First-principles data

Sn3F8 (P21/c) by hybrid DFT (HSE06) => computed direct gap E_g^dir 4.59 eV
CuNbSe2 (P63mc) by hybrid DFT (HSE06) => computed direct gap E_g^dir 1.46 eV
SrZnAsF (P4/nmm, #129) by hybrid DFT (HSE06) => computed direct gap E_g^dir 1.51 eV
Hf2N2Se (Immm) by hybrid DFT (HSE06) => computed direct gap E_g^dir 2.94 eV
Ga4Se3S (P3m1, #156) by hybrid DFT (HSE06) => computed direct gap E_g^dir 1.80 eV
SrAgP (P6_3/mmc, #194) by hybrid DFT (HSE06) => computed direct gap E_g^dir 0.96 eV
Pb2TiO4 (Fmm2, #42) by r2SCAN+rVV10 => computed direct gap E_g^dir 2.52 eV
TlNO3 (R3m, #160) by hybrid DFT (HSE06) => computed direct gap E_g^dir 4.82 eV
RbVF6 (R-3, #148) by hybrid DFT (HSE06) => computed direct gap E_g^dir 5.19 eV
BeThB2O6 (P2_1, #4) by hybrid DFT (HSE06) => computed direct gap E_g^dir 6.47 eV
K4CdZnPb2 (C2/m, #12) by hybrid DFT (HSE06) => computed direct gap E_g^dir 0.60 eV
hydrophilite (CaCl2) by hybrid DFT (HSE06) => computed direct gap E_g^dir 7.06 eV [expt.: band gap = 10.5 eV (single crystal, XPS and quantum yield)]
Li2CaTiO4 (Pnma, #62) by DFT (r2SCAN) => computed direct gap E_g^dir 5.22 eV
Li4H3F (P3m1, #156) by hybrid DFT (HSE06) => computed direct gap E_g^dir 5.59 eV, crystal density 1.05 g/cm³
LiAgTe (F-43m, #216) by r2SCAN+rVV10 => computed direct gap E_g^dir 1.19 eV
RbLa2PaO6 (P-3m1, #164) by DFT (r2SCAN) => computed direct gap E_g^dir 3.51 eV
BeP2O4F4 (C2/c, #15) by hybrid DFT (HSE06) => computed direct gap E_g^dir 8.32 eV
Li3CuCl4 (I4/mmm) by hybrid DFT (HSE06) => computed direct gap E_g^dir 4.76 eV
Ba2SrCl6 (P-62m, #189) by hybrid DFT (HSE06) => computed direct gap E_g^dir 5.66 eV
SrHfN2 (P4/nmm, #129) by hybrid DFT (HSE06) => computed direct gap E_g^dir 2.60 eV
RbBS8 (C2, #5) by DFT (r2SCAN) => computed direct gap E_g^dir 2.12 eV
LuAgCd2Se4 (P3m1, #156) by hybrid DFT (HSE06) => computed direct gap E_g^dir 1.76 eV
P2O3 (Fdd2, #43) by hybrid DFT (HSE06) => computed direct gap E_g^dir 5.53 eV, crystal density 1.96 g/cm³, E_compound − E_competing phases 136 meV atom⁻¹ [expt.: P2O3 (P21/m): density = 2.135 g/cm³ (294 K, dilatometry)]
BaCuF4 (Cmc21) by hybrid DFT (HSE06) => computed direct gap E_g^dir 4.51 eV
RuSbAs (P2_1/c, #14) by hybrid DFT (HSE06) => computed direct gap E_g^dir 1.11 eV
Cs2Be2O3 (P21/c) by hybrid DFT (HSE06) => computed direct gap E_g^dir 5.02 eV
Cd3Ti4S8Cl6 (C2/m, #12) by hybrid DFT (HSE06) => computed direct gap E_g^dir 1.50 eV
CsHgScSe3 (P2_1/m, #11) by hybrid DFT (HSE06) => computed direct gap E_g^dir 1.96 eV
TlAgS (Pnma, #62) by hybrid DFT (HSE06) => computed direct gap E_g^dir 1.11 eV, crystal density 7.54 g/cm³, E_compound − E_competing phases 13 meV atom⁻¹
Cs2W2O7 (Cmce) by DFT (r2SCAN) => computed direct gap E_g^dir 4.35 eV
Rb3PdC2F (Amm2, #38) by r2SCAN+rVV10 => computed direct gap E_g^dir 1.35 eV
TiIrP (F-43m, #216) by hybrid DFT (HSE06) => computed direct gap E_g^dir 2.22 eV